We ran r2SCAN+rVV10 shifted to the HSE06 gap on YOCl in #166 and found that its ordinary refractive index at 589 nm is 1.87 and its nc(589 nm) is 1.85.
We ran r2SCAN+U on NaNiAlF6 in #102 and found that its mean atoms-in-molecules (AIM) charge on Na is 0.90 e, its mean atoms-in-molecules (AIM) charge on Ni is 1.53 e, its mean atoms-in-molecules (AIM) charge on Al is 2.64 e and its mean atoms-in-molecules (AIM) charge on F is -0.84 e.